DFT results

crystal  space group  system  functional  remark  result
TiO2(101) (anatase, clean surface)  -  C atom (in C3H7O; bonded to H, O and 2 C) of the adsorbed product of the step Ti(OiPr)4 → Ti(OiPr)3* + OiPr*, surface concentration Γ = 0.86 nm⁻²  r²SCAN ΔSCF on r²SCAN+rVV10 geometries  its lab check passed, but had no case like this; the product may have lower forms  C 1s BE (vs. E_vac of the adsorbate-free surface, one-point calibration to experiment) 291.66 eV
γ-InSe (R3m) with 3.12 % of the Se atoms substituted by Cl, i.e. 5.3×10²⁰ Cl per cm³  -  bulk layered crystal, ordered array of neutral dopants, site bonded to 3 In in the upper half of its layer (along z), undoped r2SCAN+rVV10 lattice, no SOC  HSE06 on r²SCAN+rVV10 geometries  this method missed its lab check  Burstein–Moss shift of the undoped host at the same electron concentration in the rigid-band approximation 0.915 eV; optical effective mass of the undoped host in the rigid-band approximation at the same electron concentration 0.330 m_0; bare plasma energy for the same number of electrons in the rigid bands of the undoped host 1.49 eV
α-Al2O3  R-3c  Y on Al's site next to interstitial O, charge +2, spin 1, about C1 symmetry, nucleus: O with 1 O at 1.38 Å, 1 Al at 1.81 Å and 1 Y at 2.37 Å, part of the defect, 3.97 Å from the atom with the most spin  HSE06 hybrid DFT  -  p-orbital spin population in the atom's PAW sphere 0.257 electrons
H-terminated Si(100)-(2×1) (one H per dimer atom)  -  band of the skeletal bend at CH bonded to two C and Ru (mixed with the antisymmetric Ru-C stretch of CH bonded to two C and Ru; the lower in wavenumber of 2 such; one mode per cell) at the reacting site after the step Si-H* + Ru(EtCp)(dmpd) → Si-Ru(EtCp)* + Hdmpd (dmpd = 2,4-dimethylpentadienyl), cell area 1.2 nm²  GGA-PBEsol  not checked against measurements; the product may have lower forms; rough, from few k-points  IR band intensity per simulation cell (sum over both field directions parallel to the surface) 7.8 km/mol
H interstitial in amorphous In-Ga-O (In:Ga = 1:5)  -  sample #3, 180 atoms  HSE06 (relaxed in HSE06)  a learned potential made the glass; the activation energy is too high, to judge by measurements  minimax barrier for long-range diffusion starting at the lowest-energy site, charge state +1 1.59 eV
near-interfacial N atom occupying one Si site in a stack of SiO2 on the polar planes of 4H-SiC  -  0.6 Å into the 4H-SiC from interface 2, the C face, (000-1), of 4H-SiC against SiO2, at a site bonded to 4 C, Fermi level at the VBM of 4H-SiC, against N2 molecules and Si  HSE06 hybrid DFT  one site in one model; includes a wider rearrangement of the stack; not checked against measurements  E^f (q = +3) 2.86 eV; E^f (q = +1) 0.73 eV; E^f (q = 0) 2.59 eV; E^f (q = -1) 5.14 eV; E^f (q = -2) 9.49 eV; E^f (q = -3) 13.53 eV
planar-constrained hexagonal h-ZnO doped with La on 12.5% of cation sites and charge-balanced by 6.25% cation vacancies  -  0 GPa, Zn39La6O48 quasirandom supercell, single configuration  r²SCAN+rVV10  not checked against measurements  a-axis lattice parameter 3.451 Å; c 4.633 Å
HCOOH* → HCOO* + H* on Cp-precovered Ru(0001) (1.9 Cp/nm²)  -  surface cell area 1.59 nm²  r²SCAN+rVV10//rev-vdW-DF2  the same calculation in rev-vdW-DF2 missed its lab check on clean surfaces' barriers; the clean surface's cell may differ in width  E_TS(covered) − E_TS(clean), both relative to the gas phase -0.09 eV
H-terminated Ge(100)-(2×1) (one H per dimer atom)  -  etch step (*Ge)2Ge(OH)2 + HF(g) → (*Ge)GeF(OH)2 + *GeH (HF breaking the Ge-Ge back bond; once the site has reacted with 1 H2O), 1.28 nm² surface cell  transition-state theory on r²SCAN+rVV10  this method missed its lab check on barriers  log₁₀[r(1 Torr, 25 °C)/s⁻¹] for reaction from the gas phase (r per free site) -17.2; log₁₀[r(1 Torr, 250 °C)/s⁻¹] for reaction from the gas phase (r per free site) -8.6; log₁₀[r(1 Torr, 600 °C)/s⁻¹] for reaction from the gas phase (r per free site) -4.0; log10 of the forward rate constant (s⁻¹) at 25 °C, starting from the adsorbed reactant -16.2; log10 of the forward rate constant (s⁻¹) at 250 °C, starting from the adsorbed reactant -3.6; log10 of the forward rate constant (s⁻¹) at 600 °C, starting from the adsorbed reactant 3.2
α-quartz SiO2(0001) with 9.7 geminal silanols per nm², after replacing 9.7 OH per nm² by Cl  -  1.44 nm² cell  r²SCAN+rVV10  a rebuilt layer, which a real surface needn't reach  back bonds broken per computational cell 2
bare AlN(10-10)  -  ordered monolayer of the phosphonic acid C10H6F17O3P (R-PO(OH)2 → RPO3H* + H*, R = 1H,1H,2H,2H-perfluorodecyl, H* on a surface anion)  rev-vdW-DF2  not checked against measurements; a small difference, which magnifies errors; at one density or more, protons moved, so the layer isn't quite the equation's product  differential reaction energy per molecule from 2.16 to 2.59 molecules/nm² (negative = favorable) -6.1 eV; differential reaction energy per molecule from 2.59 to 3.24 molecules/nm² (negative = favorable) -8.3 eV
bare Pt(111)  -  intact adsorbed EtSH, coverage 0.94 per nm²  r²SCAN on r²SCAN+rVV10 geometries  -  post-adsorption work function φ 4.62 eV